Within hybrid DFT (HSE06), V_Ca× in Ca2IrCuN (P4/mmm, no. 123) (pure-element reservoirs, 30-atom supercell) (remark: doubtful: it includes the strain energy of another functional's geometry) is found to have a ΔE_f of 2.75 eV. Within rMS-RPBEl, C_i× in ordered Sc7Hf0.5Ti0.5 (Amm2, no. 38) (pure-element reservoirs, 32-atom supercell) (remark: doubtful: it includes the strain energy of another functional's geometry) is found to have a ΔE_f of -1.18 eV. Within DFT (r2SCAN), S_As× in KAsS3 (P21, no. 4) (pure-element reservoirs, 30-atom supercell) is found to have a ΔE_f of 1.25 eV. C_i× in Ta2Mo3CrC6 (P3m1, no. 156) (pure-element reservoirs, 48-atom supercell) was studied in DFT-PBEsol, where its ΔE_f equals -0.06 eV. Within hybrid DFT (HSE06), V_La× in La2Au4Ga3Sb (P-4m2, no. 115) (pure-element reservoirs, 30-atom supercell) (remark: doubtful: it includes the strain energy of another functional's geometry) is found to have a ΔE_f of 4.30 eV. V_Ir× (site 2 of 2) in VMoIr6 (P-6m2, no. 187) (pure-element reservoirs, 24-atom supercell) was studied in DFT-PBEsol, where its ΔE_f equals 2.96 eV. Within AM05, Si_C× in CeCr2CSi2 (P4/mmm, no. 123) (pure-element reservoirs, 24-atom supercell) (remark: doubtful: it includes the strain energy of another functional's geometry) is found to have a ΔE_f of 1.65 eV. Within hybrid DFT (HSE06), a neutral Al vacancy in a sheet of CuAlTe2 (36-atom cell, from the pure elements) (remark: doubtful: it includes the strain energy of another functional's geometry) is found to have a ΔE_f of 2.92 eV. Within SG4, V_Ga× (site 3 of 4) in ordered In0.5Ga0.5As0.375Sb0.625 (P1, no. 1) (pure-element reservoirs, 32-atom supercell) (remark: doubtful: it includes the strain energy of another functional's geometry) is found to have a ΔE_f of 2.11 eV. Within hybrid DFT (HSE06), W_Nb× in NbW3 (P42/mmc, no. 131) (32-site supercell, μ_Nb at the Nb-rich limit) (remark: doubtful: it includes the strain energy of another functional's geometry) is found to have a ΔE_f of 0.06 eV. V_Se× (site 6 of 7) in ordered In0.125Ga0.875Te0.125Se0.875 (P3m1, no. 156) (pure-element reservoirs, 48-atom supercell) was studied in r2SCAN-L (remark: doubtful: it includes the strain energy of another functional's geometry), where its ΔE_f equals 3.22 eV. Within hybrid DFT (HSE06), a neutral N vacancy (2-fold site) in Cs2N3Br (P4/mbm) (24-atom cell, from the pure elements) is found to have a ΔE_f of 0.35 eV. Ga_La× in La2Rh4GaSn3 (P-4m2, no. 115) (pure-element reservoirs, 30-atom supercell) was studied in PET-OMAD-S (machine-learned potential), where its ΔE_f equals 1.90 eV. Al_In× (site 1 of 3) in In3Ga3AlSb7 (P1, no. 1) (pure-element reservoirs, 28-atom supercell) was studied in DFT-PBEsol (remark: doubtful: it includes the strain energy of another functional's geometry), where its ΔE_f equals -0.10 eV. Within hybrid DFT (HSE06), Al_Cu× in Ba2PdCuAl6 (R-3m, no. 166) (pure-element reservoirs, 40-atom supercell) (remark: doubtful: it includes the strain energy of another functional's geometry) is found to have a ΔE_f of 0.11 eV. A neutral Nb vacancy (site 5 of 7) in TaNb15 (Cmmm) (32-atom cell, Nb-rich) was studied in DFT-PBEsol, where its ΔE_f equals 3.08 eV. V_S× (4-fold site) in RbAlS2 (C2, no. 5) (pure-element reservoirs, 32-atom supercell) was studied in DFT (r2SCAN) (remark: doubtful: it includes the strain energy of another functional's geometry), where its ΔE_f equals 3.77 eV. Within DFT (r2SCAN), V_Se× (site 1 of 3) in a sheet of ZrSnSe4 (pure-element reservoirs, 36-atom supercell) (remark: doubtful) is found to have a ΔE_f of 2.83 eV. V_Te× in HfSnS2Te2 (P-3m1, no. 164) (pure-element reservoirs, 24-atom supercell) was studied in rVV10, where its ΔE_f equals 2.93 eV. Within hybrid DFT (HSE06), V_In× (site 4 of 4) in In6P2As3Sb (Pmm2, no. 25) (pure-element reservoirs, 24-atom supercell) (remark: doubtful: it includes the strain energy of another functional's geometry) is found to have a ΔE_f of 3.45 eV. V_Sn× (3-fold site) in Sn2OF2 (C2/m, no. 12) (pure-element reservoirs, 30-atom supercell) was studied in r2SCAN+rVV10, where its ΔE_f equals 3.06 eV. Within DFT (r2SCAN), Ga_Mo× in Hf2MoGa5 (I4/mmm, no. 139) (pure-element reservoirs, 32-atom supercell) is found to have a ΔE_f of -0.99 eV. Within r2SCAN+rVV10, a neutral N interstitial in Zr2MnPt9 (P4/mmm) (24-atom cell, from the pure elements) (remark: doubtful: it includes the strain energy of another functional's geometry) is found to have a ΔE_f of 2.55 eV. Within PET-OMat-S (machine-learned potential), Sr_i× in SrLa4Te5 (I4/mmm, no. 139) (pure-element reservoirs, 30-atom supercell) is found to have a ΔE_f of 4.08 eV. V_F× in ordered Ba0.5Sr0.5CuSF (P4mm, no. 99) (pure-element reservoirs, 32-atom supercell) was studied in hybrid DFT (HSE06) (remark: doubtful: it includes the strain energy of another functional's geometry), where its ΔE_f equals 6.51 eV. V_Sr× (site 2 of 2) in Sr3HfAl2O9 (P-3m1, no. 164) (pure-element reservoirs, 45-atom supercell) was studied in DFT (r2SCAN), where its ΔE_f equals 9.90 eV. V_Ga× (4-fold site) in Ca2Pd4Ga3Sn (P-4m2, no. 115) (pure-element reservoirs, 30-atom supercell) was studied in GAM (remark: doubtful: it includes the strain energy of another functional's geometry), where its ΔE_f equals 1.04 eV. Within DFT (r2SCAN), a neutral Au-on-Al antisite in LaAu2AgAl2 (P-3m1) (24-atom cell, from the pure elements) is found to have a ΔE_f of 0.48 eV. Within hybrid DFT (HSE06), V_Ga× (next to 2 As and 2 P) in ordered GaP0.75As0.25 (P2221, no. 17) (pure-element reservoirs, 32-atom supercell) (remark: doubtful: it includes the strain energy of another functional's geometry) is found to have a ΔE_f of 4.68 eV. Within PET-OMat-S+D3(BJ) (machine-learned potential), V_Sn× (site 1 of 3) in HfSn3S4Se4 (P3m1, no. 156) (pure-element reservoirs, 36-atom supercell) is found to have a ΔE_f of 2.22 eV. Within PET-OMat-S+D3(BJ) (machine-learned potential), V_Ti× in ordered TiCl1.5Br1.5 (P-62m, no. 189) (pure-element reservoirs, 24-atom supercell) is found to have a ΔE_f of 2.69 eV. Within AM05, Na_Rb× in Rb2NaZrOF5 (I4mm, no. 107) (pure-element reservoirs, 30-atom supercell) is found to have a ΔE_f of 0.70 eV.